Simulation summary

## indium aluminum nitride (InAl2N3) (Cmc21, #36)
DFT-HSE06 results
net magnetic moment μ: 0.0 μ_B/atom

## Hf3SiO8 (P-43m, #215)
r2SCAN0 results
net magnetic moment μ: 0.0 μ_B/atom

## Sc-Ir-In compound Sc3Ir4In (R-3m, #166)
DFT-r2SCAN results
net magnetic moment μ: 0.0 μ_B/atom

## NdMg2FeO6 (Pc)
r2SCAN+U results
remark: 4f moments left out
net magnetic moment μ: 0.0 μ_B/atom

## iron cobalt germanide (Fe6CoGe) (R-3m, #166)
DFT-r2SCAN results
net magnetic moment μ: 2.2 μ_B/atom

## niobium chromium silicide (Nb4CrSi3) (I4/mcm, #140)
DFT-r2SCAN results
net magnetic moment μ: 0.0 μ_B/atom

## La5O2NS4 (C2/m)
DFT-HSE06 results
net magnetic moment μ: 0.0 μ_B/atom

## yttrium hafnium nitride (Y3HfN4) (C2/m, #12)
DFT-r2SCAN results
net magnetic moment μ: 0.0 μ_B/atom

## Sc6Ni2Si (P-62m)
DFT-r2SCAN results
remark: the magnetic order is undecided
net magnetic moment μ: 0.2 μ_B/atom

## La2CCl (R-3m)
DFT-r2SCAN results
net magnetic moment μ: 0.0 μ_B/atom

## hafnium tungsten oxide (HfWO4) (P-1, #2)
DFT-r2SCAN results
net magnetic moment μ: 0.0 μ_B/atom

## barium copper oxide (Ba2Cu2O3) (C2/m, #12)
DFT-r2SCAN results
net magnetic moment μ: 0.0 μ_B/atom

## Mn3Si2Se6 (P-31c, #163)
r2SCAN+rVV10 results
net magnetic moment μ: 0.5 μ_B/atom

## V8Ga4CN3 (P-3m1, #164)
DFT-r2SCAN results
net magnetic moment μ: 0.0 μ_B/atom

## lutetium nickel carbide (LuNiC2) (Amm2, #38)
DFT-r2SCAN results
net magnetic moment μ: 0.0 μ_B/atom

## lanthanum thorium silicide (La3Th3Si4) (Amm2, #38)
DFT-r2SCAN results
net magnetic moment μ: 0.0 μ_B/atom

## ordered MgSn0.5Ge0.5N2 (I-42m, #121)
DFT-r2SCAN results
net magnetic moment μ: 0.0 μ_B/atom

## Y-Mn-Pb compound YMnPb2 (Pbam, #55)
DFT-r2SCAN results
net magnetic moment μ: 1.0 μ_B/atom

## tantalum iron boride (TaFeB3) (Cmcm, #63)
DFT-r2SCAN results
net magnetic moment μ: 0.0 μ_B/atom

## copper vanadium oxide (CuV2O6) (P-1, #2)
HSEsol results
remark: the magnetic order is undecided
net magnetic moment μ: 0.1 μ_B/atom

## Ti3C2H (P-3m1)
DFT-r2SCAN results
remark: the magnetic order is undecided
net magnetic moment μ: 0.0 μ_B/atom

## Pt2CuSn (I4/mmm)
DFT-r2SCAN results
net magnetic moment μ: 0.0 μ_B/atom

## LaBiOSe2 (P4/nmm, #129)
vdW-DF3-opt2 results
net magnetic moment μ: 0.0 μ_B/atom

## monoclinic Mg2B2O5
DFT-r2SCAN results
net magnetic moment μ: 0.0 μ_B/atom